Q: What does RPBE//rev-vdW-DF2 give for Cl-covered CoAl(110) surface with Al/Co termination (atomic Cl adlayer) (surface cell area 0.91 nm²) (remark: not checked against measurements; the surface itself rearranges; at best metastable in rev-vdW-DF2; lies above a mixture of thinner and denser layers in rev-vdW-DF2)?
A: The adlayer formation energy per adsorbate at 12.1/nm², with gas-phase Cl2 as the reference state is -1.04 eV.

Task: estimate the HSE06-D3//r2SCAN+rVV10 result for atomic S adsorbed on α-quartz SiO2(0001) with 9.7 geminal silanols per nm² (surface coverage 0.70 /nm²) (remark: the same calculation in r2SCAN+rVV10 missed its lab check; at best metastable, as a reacted form is lower in r2SCAN+rVV10).
Answer: E_slab+ads − E_slab − E_ads,free -0.56 eV

Q: What does rev-vdW-DF2 give for the elementary step SiI2N(CH3)2* + * → SiIN(CH3)2* + I* on tetragonal MoSi2(112) with Si termination (remark: not checked against measurements)?
A: The reaction energy at infinite separation of the adsorbed species is -0.26 eV.

Q: What does PBEsol + defect scattering theory give for substitutional Co on the Ni site in intermetallic Ni2Al3 [P-3m1] (remark: not checked against measurements)?
A: The direction-averaged residual resistivity per atomic percent in the dilute limit is 1.81 μΩ cm per at.%.

Task: estimate the r2SCAN ΔSCF on r2SCAN+rVV10 geometries result for an O atom (bonded to H and C) of intact adsorbed acetic acid on CoSi2(111) (bare, Si-Co-Si termination) (at a coverage of 0.91/nm²) (remark: not checked against measurements; at best metastable, as a reacted form is lower).
Answer: O 1s CLS with the bare substrate's work function added, vs. gaseous AcOH (O site bonded to H and C) -1.42 eV, initial-state part of the O 1s shift (relative to O bonded to H and C in gaseous AcOH, after adding the adsorbate-free surface's work function) 2.06 eV and final-state (screening) part of the O 1s shift (relative to O bonded to H and C in gaseous AcOH, after adding the adsorbate-free surface's work function) -3.48 eV

Q: What does HSE06 on r2SCAN geometries give for a Ga atom (with a share of the trapped electrons; neighbours O at 1.84, 1.87 and 2.29 Å; nearest metal Ga at 2.48 Å; 1.45 Å from the defect) at an O vacancy (charge 0; the missing O was bonded to 1 In and 2 Ga; nearest metals Ga at 1.4 Å, Ga at 1.7 Å, In at 2.3 Å, Ga at 3.5 Å and Zn at 3.6 Å) in In-Ga-Zn oxide (amorphous, 2:3:1 metal atomic ratio) (remark: such values missed their lab check; a learned potential made the glass)?
A: The ⁷¹Ga quadrupole coupling C_Q (eQV_zz/h) is 41.4 MHz and the EFG asymmetry parameter η is 0.43.

Q: What does DFT-LDA give for a 3-layer stack of MoSi2N4 in AbBcBbA BcCaCcB CaAbAaC stacking (site order: bottom to top, uppercase = anion) (remark: not checked against measurements)?
A: The valence band edge referenced to the upper vacuum level is -5.271 eV and the conduction band minimum relative to the top vacuum level is -3.813 eV.

Q: What does r2SCAN+rVV10 give for a short-circuited SrRuO3/BaTiO3/SrRuO3 (001) capacitor with a tetragonal P4mm film and RuO2-terminated electrodes (17 cation planes thick, ending in BaO, at -3% biaxial strain, cubic perovskite SrRuO3 strained to fit the film, abrupt single-domain model, at the interface that the polarization points away from) (remark: not checked against measurements)?
A: The area-normalised count of contacts from film barium to electrode ruthenium is 27.0 per nm², the shortest Ba(film)–Ru(electrode) distance is 3.45 Å, the average Ba(film)–Ru(electrode) contact distance is 3.45 Å, the area-normalised count of contacts from film barium to electrode strontium is 6.8 per nm², the shortest Ba(film)–Sr(electrode) distance is 4.17 Å and the average Ba(film)–Sr(electrode) contact distance is 4.17 Å.

Q: What does optB88-vdW on rev-vdW-DF2 geometries give for an ordered monolayer of the thiol C8H18S (R-SH → RS* + ½ H2, R = octyl) on clean silver (111) surface (molecular coverage 3.97 nm⁻², 2 per periodic cell) (remark: not checked against measurements; without the metal adatoms that real thiolates bind)?
A: The ΔE_rxn per molecule (vs uncoated surface + gas, negative if favourable) is -1.56 eV.

Task: estimate the rev-vdW-DF2//r2SCAN+rVV10 result for the reaction [S]* + AlMe3 → Me* + [S]AlMe2* (AlMe3 = trimethylaluminium) at a full inhibitor layer of butanethiol (bound by BuSH → C4H9* + S* + ½ H2; 2.7 per nm²) on bare W(110) (1.48 nm² cell) (remark: not checked against measurements).
Answer: TS energy relative to separated reactants 0.29 eV, activation energy from the adsorbed state 1.13 eV, final-state energy with products adsorbed, relative to reactants at infinite separation 0.23 eV and reaction energy between isolated reactants and isolated products 3.89 eV

Q: What does ωB97X-D3(BJ) give for gaseous Co(O)H2⁺ (triplet, rearranged, cation of: dihydridooxocobalt)?
A: The Co–O distance is 2.024 Å and the d_min(Co–H) is 2.706 Å.

Q: What does transition-state theory with Eckart tunneling on r2SCAN-D4//ωB97X-D3(BJ) give for the gas-phase silylation Ru(C2H5)Cp(CO)2 + SiHCl3 → Ru(SiCl3)Cp(CO)2 + C2H6 (remark: not checked against measurements; part of the path wasn't followed, so the barrier may be higher)?
A: The log₁₀ of the rate coefficient in cm³ molecule⁻¹ s⁻¹ at 100 °C in the high-pressure limit is -35.8, the log₁₀ of the rate coefficient in cm³ molecule⁻¹ s⁻¹ at 200 °C in the high-pressure limit is -31.5, the log₁₀ of the rate coefficient in cm³ molecule⁻¹ s⁻¹ at 300 °C in the high-pressure limit is -28.6 and the log₁₀ of the rate coefficient in cm³ molecule⁻¹ s⁻¹ at 400 °C in the high-pressure limit is -26.6.

Task: estimate the rev-vdW-DF2 result for the reaction Ru(cymene)(chd)* → Ru(cyclo[C(C(CH3)2)CHCHC(CH3)CHCH])(chd)* + H* on Ru(10-11) (chd: 1,3-cyclohexadiene, cymene: p-cymene).
Answer: C-H bond length in the transition state (breaking bond) 1.45 Å, modulus of the imaginary harmonic frequency of the transition structure on a rigid slab 828 cm^-1, total net Bader charge of the adsorbed species in the TS geometry -0.26 e and E_ZPE(TS) − E_ZPE(IS) -0.14 eV

Task: estimate the r2SCAN + Boltzmann transport with a constant mean free path result for the tantalum selenide Ta2Se3 [P21/m] (at the r2SCAN equilibrium geometry, lattice constants ordered b < a < c) (remark: this method missed its lab check; a component's sign depends on the scattering that is assumed; the bands' parts of the mean Hall coefficient nearly cancel, so unequal scattering could change even its sign; so anisotropic that a polycrystal's value can lie far from the mean).
Answer: ordinary Hall effect (OHE) coefficient averaged over orientations at 295 K (weak field, negative for electrons) 3.62 ×10⁻¹⁰ m³/C

Q: What does r2SCAN-D4//PBE0-D3(BJ) give for the gas-phase reaction Zn(OEt)2 → Zn(OEt) + OEt (remark: not checked against measurements)?
A: The bond dissociation enthalpy (BDE) at 298 K is 326.4 kJ mol⁻¹.

Q: What does HSE06 on r2SCAN+rVV10 geometries give for Mg-substituted wurtzite GaN, 12.5% on cation sites, with 4.17% of N sites vacant to compensate (σ = 0, Ga42Mg6N46 SQS (one configuration), homogeneous P reversal, wurtzite → h-BN-like → inverted wurtzite) (remark: not checked against measurements)?
A: The switching barrier E_b is 364.1 meV per formula unit.

Q: What does harmonic transition-state theory on optB88-vdW//rev-vdW-DF2 give for the reaction SiH2OCH(CH2N(CH3)2)(CH3)* → dmap* + SiH2* on Ni/Si-terminated NiSi(010) (axes b < a < c) (dmap: 1-dimethylamino-2-propoxide) (remark: the same calculation in rev-vdW-DF2 missed its lab check on barriers)?
A: The log10 of the forward rate constant in s⁻¹ at 200 °C is 12.4, the log10 of the forward rate constant in s⁻¹ at 300 °C is 12.5, the log10 of the forward rate constant in s⁻¹ at 400 °C is 12.6 and the log10 of the reverse rate constant in s⁻¹ at 300 °C, per site at unit coverages is 5.6.

Task: estimate the LAK on r2SCAN geometries result for a Zn atom (bonded to 5 O; 3.92 Å from the defect) at interstitial H (charge -1; as H on metal; nearest metals Zn at 1.8 Å, Ga at 1.8 Å, In at 2.1 Å, In at 2.7 Å and Zn at 3.1 Å) in InGaZnO4 in the amorphous state (remark: such values missed their lab check; a learned potential made the glass; usually not the lowest form at this charge).
Answer: electric quadrupole interaction constant C_Q(⁶⁷Zn) 29.5 MHz

Task: estimate the transition-state theory on r2SCAN+rVV10 result for the reaction N-H* + Si(nPr)Cl3 → N-Si(nPr)Cl2* + HCl (Si(nPr)Cl3 = trichloro(propyl)silane) on NH2/NH-terminated amorphous Si3N4 (4.3 NH2/nm², 4.3 NH/nm²) (1.16 nm² surface unit cell, gas-phase pressure of 10 Pa) (remark: this method missed its lab check on sticking probabilities; its edge-sharing tetrahedra may be unusually reactive; one patch of a glass that a learned potential made; the slab has a lower form).
Answer: Arrhenius activation energy referenced to the adsorbed state at 250 °C 0.55 eV, log10 A (s⁻¹), reaction from the adsorbed state, 250 °C 10.5, base-10 logarithm of the unimolecular rate constant from the adsorbed state in s⁻¹ at 250 °C 5.2, log10(k_rev/s⁻¹) at 250 °C 8.5 and log10 of the reaction probability at 250 °C -6.8

Task: estimate the ωB97X-D3(BJ) result for gaseous Co(CO)(NO)(SMe2) (name: carbonyl(dimethyl sulfide)(nitrosyl)cobalt).
Answer: net Hirshfeld charge on the Co atom 0.02 e, sum of Hirshfeld atomic charges over the CO ligand -0.05 e, Hirshfeld charge on the nitrosyl ligand -0.24 e and Hirshfeld charge on the dimethyl sulfide ligand 0.27 e

Q: What does HSE06 on r2SCAN geometries give for a Zn atom (bonded to 5 O; 3.97 Å from the defect) at interstitial H (charge -1; as a hydroxyl; nearest metals In at 2.5 Å, Zn at 2.7 Å, In at 2.7 Å, In at 2.8 Å and Zn at 3.1 Å) in In-Ga-Zn oxide (amorphous, 3:1:1 metal atomic ratio) (remark: such values missed their lab check; a learned potential made the glass; it may ionize in a larger cell; metals trap two of the electrons, and in HSE06 such forms are almost never as stable as charge +1)?
A: The electric quadrupole interaction constant C_Q(⁶⁷Zn) is -19.0 MHz.

Task: estimate the rev-vdW-DF2 result for the reaction cyclo[C(CH)CCHCHCH]* → cyclo[C(CH)CCCHCH]* + H* on Si-terminated IrSi(011) (axes b < a < c) (remark: not checked against measurements).
Answer: reaction energy at infinite separation of the adsorbed species 0.14 eV

Task: estimate the DFT-LDA result for ZrO2:Y (Pca2₁, 6.25% cation-site substitution, 1.56% of O sites vacant for charge balance) (Zr30Y2O63 SQS supercell, one configuration, matched to the polar phase's (111) plane at +1% biaxial strain, own lowest-energy orientation) (remark: not checked against measurements).
Answer: film energy relative to the polar orthorhombic phase (Pca2_1) film 0.0 meV per formula unit

Q: What does harmonic transition-state theory on optB88-vdW//rev-vdW-DF2 give for the surface reaction SiH3N(C(CH3)(NCH3))(CH3)(ads) → Me-amd(ads) + SiH3(ads) on Cu(111) (Me-amd: N,N'-dimethylacetamidinate) (remark: the same calculation in rev-vdW-DF2 missed its lab check on barriers; it probably has a faster way to split)?
A: The log10 of the forward rate constant in s⁻¹ at 200 °C is 7.9, the log10 of the forward rate constant in s⁻¹ at 300 °C is 8.7, the log10 of the forward rate constant in s⁻¹ at 400 °C is 9.3, the log10 of the reverse rate constant in s⁻¹ at 300 °C, per site at unit coverages is 5.4 and the log10 of the reaction probability per incident gas molecule at 300 °C is -3.4.